[r²SCAN] Ca2RuSbO6 in C2/m: density = 5.505 g/cm³, mean distance to the nearest neighbour = 2.053 Å, lattice constant a = 9.640 Å, lattice constant b = 5.495 Å, lattice constant c = 5.542 Å, β of the conventional cell = 124.9 °
[optB88-vdW] Au3AgIn3Sb2 in I-4m2 (remark: doubtful: it includes the strain energy of another functional's geometry): energy of formation = -0.08 eV per atom
[HSE] Ca3Sc3Sn2TaO14 in P321, at 12 GPa: volume = 12.8 Å³ per atom
[r2SCAN+D3(BJ)] VSeS in Pm: density of states within about 0.4 eV of the Fermi level = 0.414 states/eV per atom, spin polarisation near the Fermi level = 20.73 %, largest spin moment on one atom = 1.144 μB
[HSE] Co6GaAl5 in Cmmm: density of states within about 0.4 eV of the Fermi level = 0.269 states/eV per atom
[rVV10] C20H14N2S6 in P2_1/c, at 3 GPa (remark: doubtful: the cell isn't fully relaxed): lowest optical phonon at the zone centre (negative if imaginary) = 42.28 cm⁻¹
[RPA@r2SCAN] WTa2VC3 in R3m: energy of formation = -0.47 eV per atom
[r²SCAN] Nb2Ir3Ru3 in P-3m1: volume = 14.7 Å³ per atom
[TPSS] Ta3Pd in Cmmm, at 8 GPa: calculated band gap = 0.00 eV
[B1WC] CB4Cl6O in R3m, at 0.5 GPa: calculated band gap = 5.34 eV
[LDA] Cd3Sn2Se2Te3 in C2/m: density of states within about 0.2 eV of the Fermi level = 0.194 states/eV per atom
[r²SCAN] Nb5Pd in P4/mmm: calculated band gap = 0.00 eV
[HSE] BiGa2FeO6 in R3, fixed BiIn2FeO6 cell: elastic constant C11 = 74.16 GPa, elastic constant C12 = 87.99 GPa, elastic constant C13 = 27.42 GPa, elastic constant C33 = -160.8 GPa, elastic constant C44 = 4.84 GPa, largest spin moment on one atom = 4.087 μB
[HSE] Mg3MnO4 in Pmmm, (010) plane strained biaxially by +1.6%: largest spin moment on one atom = 4.333 μB
[optB86b-vdW] W2Pt4Ni3 in C2/m: density of states within about 0.2 eV of the Fermi level = 0.476 states/eV per atom
[r²SCAN] Ca5Ir3S12 in P-62m, +1.6% [1-100] uniaxial strain: volume = 20.4 Å³ per atom
[WC] Pd4InSn2Sb in I4/mmm (remark: doubtful: it includes the strain energy of another functional's geometry): energy of formation = -0.21 eV per atom
[MACE-MPA-0 (machine-learned potential)] Mn5Ni6Al in Immm: bulk modulus = 155 GPa
[r²SCAN] Ba3SiI2 in Immm: density = 4.360 g/cm³, mean distance to the nearest neighbour = 3.376 Å, lattice constant a = 4.926 Å, lattice constant b = 6.919 Å, lattice constant c = 15.51 Å, mean distance from the I site to its 6 nearest neighbours = 3.662 Å
[PET-MAD-S 1.6 (machine-learned potential)] Ga4BAs4Sb in R3m (remark: without LO-TO splitting): top optical phonon = 620 cm⁻¹
[GGA-PBEsol] Sr2CdZnO2Se2 in P3m1: elastic constant C13 = 39.94 GPa, elastic constant C33 = 78.68 GPa, elastic constant C44 = 27.04 GPa, Poisson's ratio (Hill average) = 0.306, longitudinal speed of sound in a polycrystal = 4.232 km/s, transverse speed of sound in a polycrystal = 2.237 km/s
[vdW-DF-C09] Nb2O5 (niobium(V) oxide) in Pmma, (001) plane strained biaxially by +2%: calculated smallest direct gap = 1.875 eV [observed: unstrained Nb2O5 (orthorhombic, Pbam): band gap = 3.5 eV]
[r²SCAN] Ag3Cu7 in C2/m: density = 9.601 g/cm³, mean distance to the nearest neighbour = 2.607 Å, lattice constant a = 13.56 Å, lattice constant b = 3.750 Å, lattice constant c = 5.342 Å, β of the conventional cell = 102.0 °
[GGA-PBEsol] AuGaTe2 in I4/mcm: density = 9.337 g/cm³, mean distance to the nearest neighbour = 2.832 Å, lattice constant a = 7.288 Å, lattice constant c = 6.990 Å, mean distance from the Au site to its 10 nearest neighbours = 3.220 Å
[PBEsol+SOC] SrPtNi4 in P-6m2: density of states within about 0.2 eV of the Fermi level = 1.328 states/eV per atom, largest spin moment on one atom = 0.363 μB, largest orbital moment on one atom, in size = 0.047 μB
[GGA-PBEsol] Na2InFeO4 in P2/m: largest spin moment on one atom = 3.891 μB
[AM05] Ti4Pd4Cu4Ga2AlIn in I-42m: density of states within about 0.4 eV of the Fermi level = 0.492 states/eV per atom
[GGA-PBEsol] ordered Ti0.5Zr0.5N in C2/m: density of states within about 0.4 eV of the Fermi level = 0.381 states/eV per atom
[PET-OMat-S (machine-learned potential)] Cs2SnIClBr2 in Pm: lowest optical phonon at the zone centre (negative if imaginary) = -79.93 cm⁻¹
[r2SCAN+rVV10] K2MgCoH6 in P-3m1, at 2.5 GPa: density of states within about 0.2 eV of the Fermi level = 0.288 states/eV per atom
[evGW0@PBEsol] AlSBr in P3m1: calculated smallest direct gap = 4.760 eV
[LDA] NbC2 (niobium dicarbide) in P6/mmm, fixed NbB2 cell: density of states within about 0.2 eV of the Fermi level = 0.497 states/eV per atom, mean Fermi velocity = 7.737 10⁵ m/s